| Crystal | Symmetry | Case | Method | Remark | Ionization energy [eV] |
|---|---|---|---|---|---|
| monoclinic MnBaB2O5 (001) surface | P21/c, #14 | Mn termination above O, from the bulk band edges | r²SCAN+U | - | 4.67 |
| triclinic VAlO3 (010) surface | P-1, #2 | O termination above Al, from the bulk band edges | r²SCAN+U | - | 5.85 |
| MgZn2O3 | Imm2 | (010) surface, ending in ZnO over MgO, from the bulk band edges | HSE06 | - | 7.18 |
| rhombohedral LaFeO3 | R-3c | (10-14) surface, ending in O over LaFeO, from the bulk band edges | r²SCAN+U | - | 5.92 |
| monoclinic C10H14N2O8P2Zn2 (10-1) surface | P21/c, #14 | H termination above O (out of HO2), 2 H, a half-occupied layer of H and HO2, from the bulk band edges | HSE06 | - | 7.27 |
| La6IrO12 | R-3 | (10-11) surface, ending in O over LaO, from the bulk band edges | HSE06 | - | 5.98 |
| monoclinic CrO2F2 (chromium difluoride dioxide) | P21/c, #14 | (001)-oriented surface, F termination above O, from the bulk band edges | HSE06 | - | 10.16 |
| orthorhombic Pb(OH)Cl (lead hydroxide chloride) | Pnma, #62 | (001)-oriented surface, Cl termination above H, from the bulk band edges | HSE06 | - | 6.82 |
| tetragonal Ga2Sr3O6 (103) surface | I4/mmm, #139 | 2 O termination above Ga and Sr, from the bulk band edges | HSE06 | - | 5.53 |
| triclinic SmBO3 (samarium orthoborate) | P-1, #2 | (010)-oriented surface, O termination above O and Sm, from the bulk band edges | HSE06 | 4f levels left out | 6.95 |
| Cr(SO4)F | C2/c | (11-1) surface, ending in O over S, O and 2 O, from the bulk band edges | HSE06 | - | 10.98 |
| hexagonal Nb2Sr4O9 (10-10) surface | P63/m, #176 | 2 Sr (out of Sr2Nb2) termination above 2 O, O, O, 2 Nb (out of Sr2Nb2) and 2 O, from the bulk band edges | HSE06 | - | 4.94 |
| tetragonal ZnHgS2 (100) surface | P-4m2, #115 | ZnS termination above HgS, from the bulk band edges | HSE06 | - | 6.14 |
| B20 RuGe (111) surface | P213, #198 | Ge termination above Ru, from the bulk band edges | r2SCAN | - | 4.56 |
| C11H11NO5Zn | P-1 | (10-2) surface, ending in H (out of COH2) over CH2 (out of C5H3), half a plane of H, O (out of O2H), half a plane of H, OH (out of O2H), half a plane of H, N, C4H (out of C5H3), C, ZnCH, O, 3 C, COH (out of COH2) and H, from the bulk band edges | HSE06 | - | 6.67 |
| Cu2MgGeSe4 | I-42m | (110) surface, ending in MgGeSe2 over Se, from the bulk band edges | r2SCAN | - | 5.29 |